Calculated properties

According to PBEsol, MgAu$_{5}$Cu$_{4}$ in P4/mmm has a formation energy of -0.16 eV per atom.

At the optB88-vdW level, a (101)-oriented surface of PdAuAl$_{4}$ in P4/mmm (6.9 Å film) shows an electron work function of 4.47 eV.

At the PBEsol level, KIrTeSe in C2/m shows an excess enthalpy over a mechanical mixture of R-3m KIrTe$_{2}$ and R-3m KIrSe$_{2}$ of 28.62 meV/atom.

According to HSE06, a (001)-oriented surface of CaLaSi$_{2}$ in Cmcm (6.6 Å film) (remark: doubtful: it includes the strain energy of another functional's geometry) has a surface energy per unit area of 0.93 J/m2.